Calculated properties

crystal, space group, case, method, remark, result
Hf2InN, R-3m, under uniaxial strain of +2% in the [11-20] direction, r2SCAN meta-GGA, -, "density of states within about 0.2 eV of the Fermi energy 0.400 states/eV per atom; mean Fermi speed 4.705 10⁵ m/s; strain energy 4.616 meV atom⁻¹; uniaxial stress (+ tensile, − compressive) 4.135 GPa"
MgNb2B6, P6/mmm, -, r2SCAN meta-GGA, -, density of states within about 0.2 eV of the Fermi energy 0.152 states/eV per atom
CoFePtNi, P4mm, -, DFT-LDA, -, density of states within about 0.2 eV of the Fermi energy 1.085 states/eV per atom; mean Fermi speed 2.185 10⁵ m/s; spin polarization near E_F -68.66 %; max. atomic spin moment m_s 2.790 μ_B
Fe3Rh2PtNi2, Cm, -, HSE06 hybrid DFT, -, density of states within about 0.2 eV of the Fermi energy 0.351 states/eV per atom; spin polarization near E_F -39.77 %; max. atomic spin moment m_s 3.489 μ_B
NbRu, Pm-3m, at the lattice parameters of VRu, BEEF-vdW, -, density of states within about 0.2 eV of the Fermi energy 1.267 states/eV per atom; mean Fermi speed 3.925 10⁵ m/s; second-order elastic constant C11 342.2 GPa; second-order elastic constant C12 478.6 GPa; second-order elastic constant C44 131.6 GPa
TaBAsO, P4/nmm, -, SCAN, -, density of states within about 0.2 eV of the Fermi energy 0.451 states/eV per atom
BaAgAl3, I4mm, -, HSE06 hybrid DFT, -, density of states within about 0.2 eV of the Fermi energy 0.373 states/eV per atom; G_H 34.16 GPa; Young's modulus (Voigt–Reuss–Hill average) 84.97 GPa; second-order elastic constant C11 107.5 GPa; second-order elastic constant C12 18.25 GPa; second-order elastic constant C13 40.39 GPa
Y3NiAl3Ge2, P-62m, -, DFT (PBEsol), -, density of states within about 0.2 eV of the Fermi energy 0.499 states/eV per atom
PuPt2, Fd-3m, -, HSE12, -, density of states within about 0.2 eV of the Fermi energy 0.669 states/eV per atom; spin polarization near E_F 54.20 %; max. atomic spin moment m_s 5.083 μ_B
Hf2W7, P-3m1, -2% biaxial strain in the (0001) plane, DFT (PBEsol), -, density of states within about 0.2 eV of the Fermi energy 0.580 states/eV per atom; strain energy 16.64 meV atom⁻¹; average of the two in-plane principal stresses (tension taken as positive) -7.693 GPa
Ir3PtAl4, P2/m, -, M06-SX, -, density of states within about 0.2 eV of the Fermi energy 0.231 states/eV per atom
ZnMnGe, P4/nmm, on the lattice of MgMnGe, DFT (PBEsol), -, density of states within about 0.2 eV of the Fermi energy 0.512 states/eV per atom; spin polarization near E_F -36.45 %; max. atomic spin moment m_s 2.266 μ_B
La2Ni3ZnSb4, P-4m2, -1% uniaxial strain along [110], BLYP, "doubtful: the average over energy may be far from the value at the Fermi level itself, and can even change the other way", density of states within about 0.2 eV of the Fermi energy 0.401 states/eV per atom
CoRuAgCu, Pmm2, -, r2SCAN+rVV10, -, density of states within about 0.2 eV of the Fermi energy 0.659 states/eV per atom; mean Fermi speed 4.250 10⁵ m/s; spin polarization near E_F -17.48 %; max. atomic spin moment m_s 2.006 μ_B
Ti3Pd5, P4/mmm, -1.2% uniaxial strain along [100], MS2, -, density of states within about 0.2 eV of the Fermi energy 0.630 states/eV per atom
Cu4AgSn, C2, -, r2SCAN meta-GGA, -, density of states within about 0.2 eV of the Fermi energy 0.271 states/eV per atom
CeCoNiBi2, P4/nmm, -, r2SCAN+SOC, doubtful, density of states within about 0.2 eV of the Fermi energy 1.089 states/eV per atom; max. atomic spin moment m_s 0.889 μ_B; largest absolute orbital contribution to an atom's magnetic moment 0.171 μ_B
Ga3AlBSb5, R3m, -, DFT (PBEsol), -, density of states within about 0.2 eV of the Fermi energy 0.039 states/eV per atom
TiNiB, P-3m1, -, r2SCAN meta-GGA, -, density of states within about 0.2 eV of the Fermi energy 0.563 states/eV per atom
Fe6CdSi, R-3m, -, DFT (PBEsol), -, density of states within about 0.2 eV of the Fermi energy 0.881 states/eV per atom; spin polarization near E_F -42.72 %; max. atomic spin moment m_s 2.367 μ_B
Al2TeS, P4/mmm, -, WC, -, density of states within about 0.2 eV of the Fermi energy 0.344 states/eV per atom; mean Fermi speed 8.620 10⁵ m/s
MnRuI6, C2/m, -, r2SCAN+rVV10, -, density of states within about 0.2 eV of the Fermi energy 0.500 states/eV per atom; spin polarization near E_F -6.34 %; max. atomic spin moment m_s 4.327 μ_B
TiPd, P4/nmm, on the lattice of TiAg, WC, -, density of states within about 0.2 eV of the Fermi energy 1.139 states/eV per atom; mean Fermi speed 2.335 10⁵ m/s
SbNiF6, R-3, under 3 GPa, r2SCAN meta-GGA, -, density of states within about 0.2 eV of the Fermi energy 0.245 states/eV per atom; spin polarization near E_F -80.07 %; max. atomic spin moment m_s 1.660 μ_B